crystal & symmetry & theory & offset of the lowest direct gap above the band gap computed with DD-r²SCANH [eV] \\
\hline
BaBi$_{2}$O$_{6}$ & P-31m, no. 162 & DD-r2SCANH with spin-orbit coupling & 0.02 \\
LuBiO$_{2}$I$_{2}$ & P4mm, no. 99 & DD-r2SCANH with spin-orbit coupling & 0.22 \\
Li$_{3}$BeO(PO$_{4}$) & P2$_{1}$, no. 4 & DD-r2SCANH & 0.02 \\
LiBO$_{2}$ & Pna2$_{1}$, no. 33 & DD-r2SCANH & 0.33 \\
CuPS$_{4}$ & C2/c, no. 15 & DD-r2SCANH with spin-orbit coupling & 0.08 \\
LiB3CO3 & C2 & DD-r2SCANH & 0.74 \\
CsTaS$_{3}$ & P6$_{3}$mc, no. 186 & DD-r2SCANH with spin-orbit coupling & 0.00 \\
KInSe$_{2}$ & R-3m, no. 166 & DD-r2SCANH with spin-orbit coupling & 0.11 \\
Cs$_{3}$SbF$_{6}$ & R3, no. 146 & DD-r2SCANH with spin-orbit coupling & 0.12 \\
ScAlO3 & R3c & DD-r2SCANH & 0.16 \\
CsBiP$_{2}$O$_{7}$ & Cm, no. 8 & DD-r2SCANH with spin-orbit coupling & 0.41 \\
CsAsO$_{3}$ & Cmc2$_{1}$, no. 36 & DD-r2SCANH with spin-orbit coupling & 0.08 \\
Lu$_{3}$O$_{4}$Cl & Cmcm, no. 63 & DD-r2SCANH with spin-orbit coupling & 0.00 \\
ZnScInS4 & Imma & DD-r2SCANH with spin-orbit coupling & 0.00 \\
BaCa$_{2}$Br$_{6}$ & P-31m, no. 162 & DD-r2SCANH with spin-orbit coupling & 0.00 \\
In3GaS4 & P-6m2 & DD-r2SCANH with spin-orbit coupling & 0.02 \\
HgBr$_{2}$ & Pnma, no. 62 & DD-r2SCANH with spin-orbit coupling & 0.00 \\
Li$_{2}$WSe$_{4}$ & I-42m, no. 121 & DD-r2SCANH with spin-orbit coupling & 0.38 \\
BeSiP2 & I-42d & DD-r2SCANH & 0.00 \\
LiBaLaWO6 & P1 & DD-r2SCANH with spin-orbit coupling & 0.06 \\
CsAuTe & Pmma, no. 51 & DD-r2SCANH with spin-orbit coupling & 0.00 \\
CsAcF4 & R-3m & DD-r2SCANH with spin-orbit coupling & 0.28 \\
Tl$_{4}$BaSBr$_{4}$ & I4/m, no. 87 & DD-r2SCANH with spin-orbit coupling & 0.00 \\
LiBaPO4 & I-4 & DD-r2SCANH with spin-orbit coupling & 0.00 \\
ordered CsHg$_{0.5}$Zn$_{0.5}$F$_{3}$ & Fm-3m, no. 225 & DD-r2SCANH with spin-orbit coupling & 0.00 \\
K$_{2}$LaIO$_{6}$ & P-31c, no. 163 & DD-r2SCANH with spin-orbit coupling & 0.00 \\
caesium fluorochromate (CsCrO3F) & Cc & DD-r2SCANH with spin-orbit coupling & 0.00 \\
Ruddlesden-Popper Cs$_{2}$CdCl$_{4}$ & - & DD-r2SCANH with spin-orbit coupling & 0.47 \\
CsAgHgSe$_{2}$ & Cmme, no. 67 & DD-r2SCANH with spin-orbit coupling & 0.00 \\
BaH2 & P42/mnm & DD-r2SCANH with spin-orbit coupling & 0.00 \\
Na$_{3}$AlP$_{2}$ & Ibam, no. 72 & DD-r2SCANH & 0.25 \\
Cs$_{2}$LiAuCl$_{6}$ & C2/m, no. 12 & DD-r2SCANH with spin-orbit coupling & 0.12 \\